- Fd-3m TiW(110) [bcc (110)] on F-43m BP(110): r2SCAN+rVV10 with HSE06 band edges (remark: this method failed a lab check: a barrier's change between two metals on one substrate) n-type Schottky barrier 0.957 eV, p-type Schottky barrier 0.993 eV
- palmierite-type Ba₃P₂O₈(0001) covered by cubic SrTl(111): r2SCAN+rVV10 (remark: this method failed a lab check: work of separation) work of separation 0.774 J m-2
- Pnma NiSi(001) on I4/mmm Ca4P2O(001): r2SCAN+rVV10 with HSE06 band edges (remark: this method failed a lab check: a barrier's change between two metals on one substrate) n-type Schottky barrier 0.365 eV, p-type Schottky barrier 1.67 eV
- P4/nmm CaHI(001) on I-42d CuInSe2(110): r2SCAN+rVV10 work of separation 0.223 J m-2, minimum interfacial distance 3.54 angstrom, interface dipole -0.259 eV
- cubic germanium(110) covered by cubic lutetium titanate (110): r2SCAN+rVV10 work of separation 0.856 J m-2, minimum interfacial distance 1.94 angstrom, interface dipole -1.21 eV
- MoCl₃ in bilayer form: r2SCAN+rVV10 (remark: this method failed a lab check: normal stiffness) out-of-plane interlayer stiffness 49.6 GPa/nm
- cubic carbon(100) with a rhombohedral nickel subsulfide (101̄1) overlayer: r2SCAN+rVV10 with HSE06 band edges (remark: this method failed a lab check: a barrier's change between two metals on one substrate) n-type Schottky barrier 4.21 eV, p-type Schottky barrier 1.09 eV
- ordered Ta₀.₅Nb₀.₅ in Cmmm, No. 65: DFT-r2SCAN magnetization M 0.00 μB/atom
- orthorhombic GeAsSe(001) covered by tetragonal zirconium silicon sulfide (001), coincidence cell 2: r2SCAN+rVV10 (remark: this method failed a lab check: work of separation) work of separation 0.276 J m-2
- Ba₀.₅Ca₀.₅Zr₀.₇₅Ge₀.₂₅O₃/strontium stannate interface grown on AgNbO₃(001): a dielectric-dependent hybrid with spin–orbit coupling (remark: this method failed a lab check: barrier for electrons) E_c(SrSnO₃) - E_c(Ba₀.₅Ca₀.₅Zr₀.₇₅Ge₀.₂₅O₃) -1.53 eV
- trigonal magnesium iodide (0001) covered by 3C-Ag(110): r2SCAN+rVV10 (remark: this method failed a lab check: work of separation) work of separation 0.364 J m-2
- R-3m RbTmO2(10-14) on P63/mmc MoSe2(0001), fit 2: r2SCAN+rVV10 with HSE06 band edges (remark: 4f levels left out) E_v(RbTmO₂) - E_v(MoSe₂) -0.119 eV, E_c(RbTmO₂) - E_c(MoSe₂) 3.60 eV
- anosovite-type tantalum(V) nitride (001) covered by rhombohedral KErS₂(0001): r2SCAN+rVV10 work of separation 0.748 J m-2, minimum interfacial distance 2.55 angstrom, interface dipole -3.18 eV
- hexagonal lithium arsenide (0001) with a face-centered cubic platinum(111) overlayer: r2SCAN+rVV10 with HSE06 band edges (remark: this method failed a lab check: a barrier's change between two metals on one substrate) n-type Schottky barrier -0.0308 eV, p-type Schottky barrier 1.11 eV
- cubic silicon(110) covered by orthorhombic perovskite neodymium gallate (100): r2SCAN+rVV10 work of separation 2.09 J m-2, minimum interfacial distance 1.76 angstrom, interface dipole -2.01 eV
- cubic silicon(110) covered by orthorhombic strontium bismuth tantalate (100), coincidence cell 3: r2SCAN+rVV10 work of separation 2.38 J m-2, minimum interfacial distance 1.66 angstrom, interface dipole 0.216 eV
- B1 magnesium oxide (100) on top of chalcopyrite copper aluminum ditelluride (001): r2SCAN+rVV10 with HSE06 band edges E_v(MgO) - E_v(CuAlTe₂) -0.663 eV, E_c(MgO) - E_c(CuAlTe₂) 3.92 eV
- tetragonal zinc germanium arsenide (100) on top of cubic strontium titanate (100), coincidence cell 2: r2SCAN+rVV10 with HSE06 band edges E_v(ZnGeAs₂) - E_v(SrTiO₃) 2.71 eV, E_c(ZnGeAs₂) - E_c(SrTiO₃) 0.399 eV
- rhombohedral silver indium oxide (011̄2) covered by tetragonal HgCdTe₂(001) [zincblende (100)]: r2SCAN+rVV10 work of separation 0.561 J m-2, minimum interfacial distance 2.41 angstrom, interface dipole -0.172 eV
- AlₓGa₁₋ₓN (x = 0.1875)/AlₓGa₁₋ₓN (x = 0.125) interface grown on Al₀.₁₈₇₅Ga₀.₈₁₂₅N(0001): HSE06 with spin–orbit coupling (remark: this method failed a lab check: barrier for holes) E_v(Al₀.₁₈₇₅Ga₀.₈₁₂₅N) - E_v(Al₀.₁₂₅Ga₀.₈₇₅N) -0.0330 eV
- face-centered cubic platinum(100) covered by C11b TaNi₂(001): r2SCAN+rVV10 work of separation 5.12 J m-2, minimum interfacial distance 2.38 angstrom, contact potential difference Φ(TaNi₂) − Φ(Pt) -0.601 eV
- AlₓGa₁₋ₓAs (x = 0.5)/Al₀.₂₅Ga₀.₇₅As₀.₃₇₅P₀.₆₂₅ interface grown on GaAs(001): HSE06 with spin–orbit coupling E_c(Al₀.₂₅Ga₀.₇₅As₀.₃₇₅P₀.₆₂₅) - E_c(Al₀.₅Ga₀.₅As) -0.210 eV, E_v(Al₀.₅Ga₀.₅As) - E_v(Al₀.₂₅Ga₀.₇₅As₀.₃₇₅P₀.₆₂₅) 0.0299 eV, calculated band gap of Al₀.₅Ga₀.₅As 1.96 eV, calculated band gap of Al₀.₂₅Ga₀.₇₅As₀.₃₇₅P₀.₆₂₅ 1.78 eV
- La₂(CN₂)₃ in C2/c, No. 15: DFT-r2SCAN MCIA on the silicon (111) substrate for mismatch up to 2% 154 Å², strain ε at the optimal simple lattice match with Si(111) 23.8 %
- I41/amd SrCu2O2(100) on P21/c TaON(100): r2SCAN+rVV10 work of separation 0.965 J m-2, minimum interfacial distance 1.90 angstrom, interface dipole -1.35 eV